Computed values

According to GAM, B11 TiAg [P4/nmm] (remark: doubtful: the average over energy may be far from the value at the Fermi level itself, and can even change the other way) has an electronic DOS in a window of about ±0.2 eV centered on the Fermi energy of 0.547 states/eV per atom.
According to hybrid DFT (HSE06), rhombohedral gold tin arsenide (AuSnAs) [R3m] (remark: doubtful) has a hole effective mass m_h* harmonically averaged over directions of 0.242 mₑ.
According to hybrid DFT (HSE06), orthorhombic tungsten vanadium carbide (W₃VC₄) [Amm2] has a mean atomic volume of 10 Å³/atom.
According to DFT-PBEsol, rhombohedral gadolinium potassium oxide (GdKO₂) [R3̄m] has a mean atomic volume of 19 Å³/atom.
According to DFT (r2SCAN), tetragonal intermetallic BaMg₄Ga₂Pb [P4/mmm] has an electronic DOS in a window of about ±0.2 eV centered on the Fermi energy of 0.323 states/eV per atom.
According to DFT (r2SCAN), rhombohedral Cd3 S1 Se3 Sn1 [R3m] has an a-axis lattice constant of 4.039 angstrom, a unit-cell edge length c of 39.56 angstrom, a ρ of 6.459 g/cm3, a mean nearest-neighbour distance of 2.831 angstrom, a shortest S–neighbor distance in the first coordination shell of 2.769 angstrom and a longest S bond length in the first coordination shell of 2.787 angstrom.
At the DFT (r2SCAN) level, rhombohedral actinium gallium fluoride (AcGaF₆) [R3̄m] (remark: doubtful) shows a hole effective mass m_h* harmonically averaged over directions of 2.636 mₑ.
At the DFT-PBEsol level, tetragonal manganese aluminum (MnAl) [P4/mmm] (at 15 GPa) shows a ρ of 5.938 g/cm3, a mean nearest-neighbour distance of 2.460 angstrom, a shortest Al–neighbor distance in the first coordination shell of 2.460 angstrom, a longest Al bond length in the first coordination shell of 2.460 angstrom and a volumetric strain of -7.363 %. As measured, MnAl (τ (L1_0), P4/mmm) at ambient pressure has a density of 5.2 g/cm³.